First-principles data

With RPBE on rescaled r2SCAN geometries, we obtain for a freestanding 1.84-nm-thick (111)-oriented thin film of CoSi2 (cobalt disilicide) in No. 225 (18 atomic layers thick, terminated on each side by Si 0.77 Å above the next Co plane before relaxation, ordered top-side H adsorption at 8.2×10¹⁴ atoms/cm²) a N(EF) per atom of the conductor of 0.406 states/(eV atom).